Calculated properties

crystal	system	theory	⁷Li isotropic hyperfine coupling constant [MHz]	axial component b of the ⁷Li hyperfine tensor (A∥ = A_iso + 2b) [MHz]	e²qQ/h for ⁷Li [MHz]	site spin magnetisation (Voronoi-cell integration) [electrons]
β-Ga₂O₃	Cl dopant on an O site neighboring a Li dopant on a Ga site, charge +1, spin 1, on the Ga site with 4 O at a mean 1.84 Å and the O site with 3 Ga at a mean 1.91 Å, about Cs symmetry, nucleus: Li with 3 O at 1.78 to 1.84 Å and 1 Cl at 2.24 Å, part of the defect, 1.84 Å from the atom with the most spin	PBEsol on HSE06 geometries	-3.04	1.49	-0.31	-0.008